## the Σ7 (111) twist grain boundary in rock-salt TiN
r2SCAN results
d_min(N-N): 2.68 Å
shortest N–Ti interatomic distance: 1.88 Å
d_min(Ti-Ti): 2.71 Å